TaTe$_2$ (tantalum ditelluride) (P6$_3$/mmc) by DFT-LDA (remark: doubtful: it includes the strain energy of another functional's geometry) → formation energy per atom -0.4 eV per atom
BaNi$_2$Al$_9$ (P6/mmm) by DFT (PBE) (remark: doubtful: it includes the strain energy of another functional's geometry) → formation energy per atom -0.4 eV per atom
YSc$_5$N$_6$ (P$\bar{3}$m1) by PET-MAD-S 1.6 (machine-learned potential) → formation energy per atom -2.2 eV per atom
ZrPtS$_2$Se$_2$ (Pm) by DFT-LDA (remark: doubtful: it includes the strain energy of another functional's geometry) → formation energy per atom -1.0 eV per atom
Cd3Hg3Be2Zn4S12 (Cm) by PET-OMat-S+D3(BJ) (machine-learned potential) → formation energy per atom -0.6 eV per atom
Pt$_3$ZnS$_5$O (Amm2) by r2SCAN meta-GGA (remark: doubtful: it includes the strain energy of another functional's geometry) → formation energy per atom -0.5 eV per atom
PdNiSi (Amm2) by r2SCAN meta-GGA (remark: doubtful: it includes the strain energy of another functional's geometry) → formation energy per atom -0.5 eV per atom
TaNb$_5$Fe$_7$ (R3m) by SevenNet-l3i5 (machine-learned potential) → formation energy per atom -0.2 eV per atom
monoclinic AlInGa2Sb4 (Pm, No. 6) by r2SCAN meta-GGA → formation energy per atom -0.2 eV per atom
PbBrI (P3m1), 2D slab, 1-layer slab by rev-vdW-DF2 → formation energy per atom -1.0 eV per atom
Rh$_3$Te$_4$ (C2/m) by DFT (PBE) (remark: doubtful: it includes the strain energy of another functional's geometry) → formation energy per atom -0.3 eV per atom
Heusler Ru$_2$FeSn by DFT (PBEsol) → formation energy per atom 0.0 eV per atom
Sn$_2$SiGeO$_8$ (Pm) by DFT (PBEsol) → formation energy per atom -1.9 eV per atom
Hf$_2$ZrC$_2$N (P2/m) by DFT (PBEsol) → formation energy per atom -1.4 eV per atom
TaWMo$_2$Se$_8$, 2D slab by PET-OMat-S (machine-learned potential) → formation energy per atom -0.7 eV per atom
TiV$_2$TaO$_8$ (Pm) by SCAN (remark: doubtful: it includes the strain energy of another functional's geometry) → formation energy per atom -3.0 eV per atom
MnFeNi (P3m1) by vdW-DF-C09 (remark: doubtful: it includes the strain energy of another functional's geometry) → formation energy per atom 0.0 eV per atom
TaPO5 (C2/m) by DFT (PBEsol) → formation energy per atom -2.5 eV per atom
LaScAs$_2$O$_8$ (I$\bar{4}$m2) by DFT (PBEsol) → formation energy per atom -2.2 eV per atom
BeGePAs (R3m) by r2SCAN meta-GGA (remark: doubtful: it includes the strain energy of another functional's geometry) → formation energy per atom -0.2 eV per atom
CdSnI$_4$ (C2/m) by PET-OMat-S (machine-learned potential) (remark: doubtful: it includes the strain energy of another functional's geometry) → formation energy per atom -0.7 eV per atom
BaSO$_3$ (barium sulfite) (Pnma) by DFT (PBEsol) → formation energy per atom -2.3 eV per atom [expt.: BaSO3 (monoclinic, P21/m): formation enthalpy = -1182.6 kJ/mol (298.15 K)]
Bi3Se4 (R-3m), sheet, 1 layer by MACE-MPA-0 (machine-learned potential) (remark: doubtful: it includes the strain energy of another functional's geometry) → formation energy per atom -0.4 eV per atom
InCu$_2$Sb (P$\bar{6}$m2) by DFT (PBEsol) (remark: doubtful: it includes the strain energy of another functional's geometry) → formation energy per atom 0.0 eV per atom
CoNiSi$_4$ (C2/m) by DFT-LDA → formation energy per atom -0.6 eV per atom
W2ReMoS7Se (Pm) by optB88-vdW (remark: doubtful: it includes the strain energy of another functional's geometry) → formation energy per atom -0.8 eV per atom
SrCaAu$_4$O$_8$ (I$\bar{4}$) by DFT (PBEsol) → formation energy per atom -1.2 eV per atom
LiCo$_3$Fe$_3$Si$_4$ (R3m) by DFT (PBE) → formation energy per atom -0.4 eV per atom
Li$_5$Sn$_2$ (R$\bar{3}$m) by PET-OMAD-S (machine-learned potential) → formation energy per atom -0.4 eV per atom [expt.: formation enthalpy = -282 kJ/mol (δ)]
AlInB$_6$P$_4$Sb$_4$ (Cm) by PET-OMat-S (machine-learned potential) → formation energy per atom 0.2 eV per atom
In$_4$PAs$_2$Sb (Pmm2) by DFT (PBE) (remark: doubtful: it includes the strain energy of another functional's geometry) → formation energy per atom -0.2 eV per atom
CdHgTe$_2$ (P3m1) by DFT (PBEsol) → formation energy per atom -0.3 eV per atom